Calculated properties

[r²SCAN+rVV10] Ge(100)-(2×1), with one F on each dimer atom, etch step (*Ge)2(*GeF)GeF + Br2(g) → (*Ge)2GeBrF + *GeBrF (Br2 breaking the Ge-Ge dimer bond), 1.28 nm² cell: zero-point correction to the adsorption energy before reaction = 0.01 eV, zero-point correction to the reaction energy (from the separated reactants to the product) = 0.02 eV